Computed values

The reaction O-H* + SiHCl3 → O-SiHCl2* + HCl (first ligand exchange) on α-cristobalite SiO2(101) surface with a single-silanol density of 4.9 nm⁻² (lateral cell area of 1.63 nm²) was studied in RPBE//r2SCAN+rVV10 (remark: r2SCAN+rVV10 missed its lab check on barriers), where its forward reaction barrier from the adsorbed state equals 0.94 eV, its saddle-point energy relative to the separated reactants equals 1.14 eV, its reverse reaction barrier relative to the adsorbed product state equals 1.21 eV and its overall activation energy, largest rise from any state to a later one, with desorption included equals 1.15 eV. The reaction SiHCl3(g) → SiCl3* + H* (dissociative adsorption) at the two atoms of one dimer (bare Si and bare Si) on otherwise Cl-terminated Si(001)-(2×1) (lateral cell size 2.36 nm²) was studied in HSE06-D3(BJ)//r2SCAN+rVV10 with a ωB97M-V cluster correction (remark: r2SCAN+rVV10 missed its lab check on barriers), where its barrier height ΔE‡ referenced to the adsorbed reactant state equals 0.91 eV, its relative energy of the TS (separated reactants = 0) equals 0.16 eV, its E_a (reverse) equals 2.43 eV and its effective barrier (largest climb from any state to a later one along the reaction path) equals 0.91 eV. Within rev-vdW-DF2//r2SCAN+rVV10, the ligand transfer F* + SiCl4 → Cl* + SiFCl3, which hands Cl to a top La atom (originally bonded to 9 F; already with 1 Cl in place of as many F) on LaF3(0001) (1.33 nm² cell) (remark: r2SCAN+rVV10 missed its lab check on barriers; other bonds change too; the barrier may be largely the molecule's release from another site) is found to have an intrinsic barrier from the adsorbed state of 0.51 eV, a transition-state energy vs. reactants at infinite separation of 0.00 eV, an activation energy of the reverse reaction, measured from the adsorbed products of 1.00 eV and an overall energy barrier, desorption included (largest energy rise from any state to any later state) of 0.51 eV. The reaction GeH4(g) + Cl* → GeH3* + HCl(g) (exchange with a surface group; the two bonds swap partners) at a surface Ge atom next to Si on (2×1) phase of Cl-covered Si(001) (lateral cell area of 2.36 nm²) was studied in RPBE//r2SCAN+rVV10 (remark: not checked against measurements), where its forward reaction barrier from the adsorbed state equals 2.16 eV, its saddle-point energy relative to the separated reactants equals 2.25 eV and its reverse reaction barrier relative to the adsorbed product state equals 1.11 eV. The reaction Ru(tmm)(CO)3 → Ru(tmm)(CO)2* + CO* (Ru(tmm)(CO)3 = tricarbonyl(trimethylenemethane)ruthenium) at a full inhibitor layer of 1-hexyne (bound by BuCCH → C6H9* + ½ H2; 5.6 per nm²) on clean TiN(100) surface (slab cell with a surface area of 1.78 nm²) was studied in rev-vdW-DF2//r2SCAN+rVV10 (remark: not checked against measurements; a higher saddle may lie on the way; a spectator ligand has slipped on or left its metal; an unconfirmed saddle; its electronic state is in doubt; the inhibitors move aside, over an unknown barrier), where its transition-state energy relative to the adsorbed state equals 2.91 eV. The reaction C2H5O* + H2O → EtOH + OH* at a full inhibitor layer of ethanol (bound by EtOH → C2H5O* + ½ H2; 5.9 per nm²) on bare Mo(110) surface (slab cell with a surface area of 1.54 nm²) was studied in r2SCAN+rVV10 (remark: this method missed its lab check on layers' densities and losses; a barrierless path may exist; includes a rearrangement of the surface; the reference surface relaxed to a lower form), where its transition-state energy relative to the adsorbed state equals 0.04 eV. The reaction N-H* + Hf(NEtMe)4 → N-Hf(NEtMe)3* + HNEtMe (Hf(NEtMe)4 = tetrakis(ethylmethylamido)hafnium) at a full inhibitor layer of acetic acid (bound by AcOH + NH2* → C2H3O2* + NH3; 4.3 per nm²), less one molecule per cell, on amorphous Si3N4 with surface densities of 4.3 NH2 and 4.3 NH per nm² (slab cell with a surface area of 1.16 nm²) was studied in optB88-vdW//r2SCAN+rVV10 (remark: not checked against measurements; crowded by its periodic images; its edge-sharing tetrahedra may be unusually reactive; one patch of a glass that a learned potential made; the slab has a lower form), where its transition-state energy relative to the adsorbed state equals 1.26 eV. Within r2SCAN+rVV10, the reaction SiMe3(NMe2) → SiMe3* + NMe2* (SiMe3(NMe2) = (dimethylamino)trimethylsilane) on hydroxylated monoclinic ZrO2(-111), with 4.5 bridging OH per nm² (1.33 nm² cell) (remark: this method missed its lab check on barriers; includes a rearrangement of the surface; the saddle may be that of another motion) is found to have a transition-state energy relative to the adsorbed state of 1.27 eV. The reaction O-H* + Ti(OiPr)4 → O-Ti(OiPr)3* + iPrOH (first ligand exchange) on amorphous HfO2 with 6.7 OH/nm² (lateral cell area of 1.19 nm²) was studied in ωB97M-V//r2SCAN+rVV10 (remark: r2SCAN+rVV10 missed its lab check on barriers; crowded by its periodic images; one patch of a glass that a learned potential made), where its forward reaction barrier from the adsorbed state equals 0.65 eV, its saddle-point energy relative to the separated reactants equals -2.10 eV and its reverse reaction barrier relative to the adsorbed product state equals 0.29 eV. Within rev-vdW-DF2//r2SCAN+rVV10, the etch step *AlCl2 + *Cl → AlCl3(g) (the Al is an adatom, and takes Cl from the terrace) on NiAl(110) bearing 1.1 Cl per nm² on the terrace (A = 0.92 nm² per surface cell) (remark: not checked against measurements; a higher saddle may lie on the way) is found to have a kinetic barrier of 0.17 eV, an activation energy of the reverse reaction, measured from the adsorbed products of 0.14 eV and an overall energy barrier, desorption included (largest energy rise from any state to any later state) of 1.44 eV. Within HSE06-D3(BJ)//r2SCAN+rVV10, the reaction Ru(tmm)(CO)3 → Ru(tmm)(CO)2* + CO (Ru(tmm)(CO)3 = tricarbonyl(trimethylenemethane)ruthenium) on amorphous Al2O3 with 7.2 OH/nm² (slab cell with a surface area of 1.11 nm²) (remark: r2SCAN+rVV10 missed its lab check on barriers; a lower path may exist; one patch of a glass that a learned potential made; the slab has a lower form) is found to have a transition-state energy relative to the adsorbed state of 1.59 eV and an E_TS − E(separated reactants) of 0.75 eV. Within optB88-vdW//r2SCAN+rVV10, the reaction TiCl4 → TiCl3* + Cl* on amorphous TiO2 with 4.1 OH/nm² (slab cell with a surface area of 1.46 nm²) (remark: r2SCAN+rVV10 missed its lab check on barriers; one patch of a glass that a learned potential made; the adsorbed molecule has a nearly broken bond) is found to have a transition-state energy relative to the adsorbed state of 0.54 eV. Within rev-vdW-DF2//r2SCAN+rVV10, the etch step (*Ge)2(*GeH)GeH + H2O(g) + NH3(g) → (*Ge)2(*GeH)Ge(OH) + H2(g) + NH3(g) (H2O replacing H, with NH3 as the proton's relay) on Ge(100)-(2×1), with one H on each dimer atom (1.28 nm² cell) (remark: r2SCAN+rVV10 missed its lab check on barriers) is found to have a ΔE‡ relative to the adsorbed reactants of 1.26 eV, a relative TS energy (separated reactants = 0) of 0.61 eV, an activation energy of the reverse reaction starting from the adsorbed products of 1.09 eV and an overall activation energy (maximum energy rise from any state to any later state, desorption included) of 1.26 eV.